gas-phase reaction AlMe2(OiPr) + HF → AlMeF(OiPr) + CH4 | r²SCAN-D4//PBE0-D3(BJ) | reaction enthalpy at 298 K -194.7 kJ/mol
gas-phase reaction CH2NCCH → CH2N + CHC | RPBE//PBE0-D3(BJ) (remark: not checked against measurements) | reaction enthalpy at 298 K 435.2 kJ/mol
gas-phase reaction Si5H12 + NH3 → Si(SiH3)3(NH2) + SiH4 | PBE0-D3(BJ) (remark: not checked against measurements) | reaction enthalpy at 298 K 1.0 kJ/mol | reaction entropy at 298 K and 1 bar 11 J/(mol K)
homogeneous gas-phase protolytic reaction between SiH3N(CH3)2 and HI producing SiH2IN(CH3)2 and H2 | CCSD(T)//ωB97X-D3(BJ) | reaction enthalpy at 298 K -88.2 kJ/mol
the gas-phase protolysis TiBr4 + H2O2 → Ti(OOH)Br3 + HBr | PBE0-D3(BJ)//ωB97X-D3(BJ) (remark: the same calculation in ωB97M-V missed its lab check on transition metals' reaction enthalpies) | reaction enthalpy at 298 K -2.9 kJ/mol
gas-phase reaction CH3NHCH2CH2N(CH3)CH3 → CH3N(CH3)CH2CH2NCH2 + H2 | r²SCAN-D4//PBE0-D3(BJ) (remark: not checked against measurements) | reaction enthalpy at 298 K 101.5 kJ/mol
the gas-phase reaction SeH(NEtMe) → Se + HNEtMe | ωB97M(2)//PBE0-D3(BJ) (remark: not checked against measurements) | reaction enthalpy at 298 K 130.4 kJ/mol
RhCl3 + AlH3 → RhHCl2 + AlH2Cl (gas-phase ligand exchange) | PW6B95-D3(BJ)//ωB97X-D3(BJ) (remark: not checked against measurements; a ground state's spin is unsure) | reaction enthalpy at 298 K -179.7 kJ/mol
YCl3 + BH3 → YHCl2 + BH2Cl (gas-phase ligand exchange) | PBE0-D3(BJ)//ωB97X-D3(BJ) (remark: not checked against measurements) | reaction enthalpy at 298 K 129.5 kJ/mol
homogeneous gas-phase silylation step GaF3 + SiH4 → Ga(SiH3)F2 + HF | ωB97M-V//ωB97X-D3(BJ) (remark: not checked against measurements) | reaction enthalpy at 298 K 30.2 kJ/mol | Gibbs energy of reaction at 100 °C and 1 bar 20.3 kJ/mol | Gibbs energy of reaction at 200 °C and 1 bar 17.8 kJ/mol | Gibbs energy of reaction at 300 °C and 1 bar 15.1 kJ/mol | Gibbs energy of reaction at 400 °C and 1 bar 12.4 kJ/mol
gas-phase reaction Sn(OtBu)2 → Sn(OH)(OtBu) + Me2C=CH2 | PBE0-D3(BJ) (remark: not checked against measurements) | reaction enthalpy at 298 K 62.4 kJ/mol | reaction entropy at 298 K and 1 bar 187 J/(mol K)
gas-phase reaction GeBr4 + HF → GeFBr3 + HBr | ωB97M-V//PBE0-D3(BJ) | reaction enthalpy at 298 K 12.9 kJ/mol | Gibbs energy of reaction at 298 K and 1 bar 8 kJ/mol | Gibbs energy of reaction at 500 K and 1 bar 3 kJ/mol | Gibbs energy of reaction at 700 K and 1 bar -1 kJ/mol
the gas-phase reaction WO2Cl2 + NH3 → WO2Cl(NH2) + HCl | PBE0-D3(BJ) (remark: not checked against measurements) | reaction enthalpy at 298 K 30.6 kJ/mol | reaction entropy at 298 K and 1 bar -1 J/(mol K)
the gas-phase reaction SnCl3(OiPr) → SnHCl3 + Me2CO | r²SCAN-D4//PBE0-D3(BJ) (remark: not checked against measurements) | reaction enthalpy at 298 K 73.2 kJ/mol
gas-phase ligand exchange Si(CH3)3(N(CH3)2) + Zn(C2H5)2 → Si(CH2CH3)(CH3)3 + Zn(N(CH3)2)(C2H5) | CCSD(T)//ωB97X-D3(BJ) (remark: not checked against measurements) | reaction enthalpy at 298 K 17.4 kJ/mol
gas-phase protolysis Ru(EtCp)2 + HCl → Ru(EtCp)Cl + EtCpH, EtCpH: 1-ethylcyclopentadiene | ωB97M-V//ωB97X-D3(BJ) (remark: this method missed its lab check on transition metals' reaction enthalpies) | reaction enthalpy at 298 K 193.9 kJ/mol | Gibbs energy of reaction at 100 °C and 1 bar 166.0 kJ/mol | Gibbs energy of reaction at 200 °C and 1 bar 158.8 kJ/mol | Gibbs energy of reaction at 300 °C and 1 bar 151.9 kJ/mol | Gibbs energy of reaction at 400 °C and 1 bar 145.1 kJ/mol
gas-phase abstraction from WO2Cl2 by CH3 to form WO2Cl and CH3Cl | r²SCAN-D4//ωB97X-D3(BJ) (remark: the same calculation in ωB97M-V missed its lab check on transition metals' reaction enthalpies; strong spin-orbit coupling is left out) | reaction enthalpy at 298 K 118.7 kJ/mol
NbI5 + Si2H6 → NbHI4 + SiH3SiH2I (gas-phase ligand exchange) | ωB97M-V//ωB97X-D3(BJ) (remark: not checked against measurements) | reaction enthalpy at 298 K -10.7 kJ/mol | Gibbs energy of reaction at 100 °C and 1 bar -20.2 kJ/mol | Gibbs energy of reaction at 200 °C and 1 bar -22.9 kJ/mol | Gibbs energy of reaction at 300 °C and 1 bar -25.7 kJ/mol | Gibbs energy of reaction at 400 °C and 1 bar -28.4 kJ/mol
the gas-phase reaction AlH2(hfac) → AlH(hfac) + H, hfac: hexafluoroacetylacetonate | rev-vdW-DF2//PBE0-D3(BJ) (remark: not checked against measurements) | reaction enthalpy at 298 K 273.5 kJ/mol
gas-phase reaction MoOF4 + SiH(OSiH3)3 → Mo(Si(OSiH3)3)(OH)F4, second reactant: a molecular model of a hydride; surface modeled: silica | ωB97M-V//ωB97X-D3(BJ) (remark: not checked against measurements; a species has a lower, rearranged form) | reaction enthalpy at 298 K 77.8 kJ/mol | Gibbs energy of reaction at 100 °C and 1 bar 143.1 kJ/mol | Gibbs energy of reaction at 200 °C and 1 bar 160.3 kJ/mol | Gibbs energy of reaction at 300 °C and 1 bar 177.2 kJ/mol | Gibbs energy of reaction at 400 °C and 1 bar 193.8 kJ/mol
gas-phase reaction CrO2Cl2 + H2O → CrO2Cl(OH) + HCl | ωB97M-V//PBE0-D3(BJ) (remark: not checked against measurements) | reaction enthalpy at 298 K 14.7 kJ/mol | Gibbs energy of reaction at 298 K and 1 bar 14 kJ/mol | Gibbs energy of reaction at 500 K and 1 bar 13 kJ/mol | Gibbs energy of reaction at 700 K and 1 bar 11 kJ/mol
homogeneous gas-phase silylation step AlF3 + SiHCl3 → Al(SiCl3)F2 + HF | CCSD(T)//ωB97X-D3(BJ) (remark: not checked against measurements) | reaction enthalpy at 298 K 176.7 kJ/mol
gas-phase abstraction from GeCl4 by SiCl3 to form GeCl3 and SiCl4 | r²SCAN-D4//ωB97X-D3(BJ) | reaction enthalpy at 298 K -71.8 kJ/mol
gas-phase reaction H2O2 → H2 + O2 | PBE0-D3(BJ) (remark: not checked against measurements) | reaction enthalpy at 298 K 117.3 kJ/mol | reaction entropy at 298 K and 1 bar 103 J/(mol K)
the gas-phase reaction SbH2(tBu) → SbH + isobutane | ωB97M(2)//PBE0-D3(BJ) (remark: not checked against measurements) | reaction enthalpy at 298 K 68.1 kJ/mol
addition channel of the gas-phase MoO2F2 + Si2H6 reaction leading to MoO(SiH3O)(SiH3)F2 | PW6B95-D3(BJ)//ωB97X-D3(BJ) (remark: not checked against measurements) | reaction enthalpy at 298 K -65.1 kJ/mol
gas-phase reaction SiI3N(CH3)2 → SiI3NCH3 + CH3 | rev-vdW-DF2//PBE0-D3(BJ) (remark: not checked against measurements; a structure keeps a stray imaginary mode) | reaction enthalpy at 298 K 341.4 kJ/mol
gas-phase reaction CH2C(NH2)NH2 → CHCNH2 + NH3 | PBE0-D3(BJ) (remark: not checked against measurements) | reaction enthalpy at 298 K 182.1 kJ/mol | reaction entropy at 298 K and 1 bar 162 J/(mol K)
gas-phase reaction MoO2Br2 + Si(OH)(OSiH3)3 → MoO2(OSi(OSiH3)3)Br + HBr, second reactant: a molecular model of a lone silanol; surface modeled: silica | ωB97M-V//ωB97X-D3(BJ) (remark: not checked against measurements) | reaction enthalpy at 298 K 0.8 kJ/mol | Gibbs energy of reaction at 100 °C and 1 bar 21.9 kJ/mol | Gibbs energy of reaction at 200 °C and 1 bar 27.9 kJ/mol | Gibbs energy of reaction at 300 °C and 1 bar 33.7 kJ/mol | Gibbs energy of reaction at 400 °C and 1 bar 39.6 kJ/mol
homogeneous gas-phase silylation step Sn(CH3)4 + SiH4 → Sn(SiH3)(CH3)3 + CH4 | CCSD(T)//ωB97X-D3(BJ) (remark: not checked against measurements) | reaction enthalpy at 298 K -36.4 kJ/mol
TiBr4 + AlH(CH3)2 → TiHBr3 + Al(CH3)2Br (gas-phase ligand exchange) | PBE0-D3(BJ)//ωB97X-D3(BJ) (remark: not checked against measurements) | reaction enthalpy at 298 K 5.9 kJ/mol
the gas-phase reaction Mo(N(CH3)2)4 → MoH(N(CH3)2)3 + CH3NCH2 | RPBE//PBE0-D3(BJ) (remark: not checked against measurements; a ground state's spin is unsure) | reaction enthalpy at 298 K 129.0 kJ/mol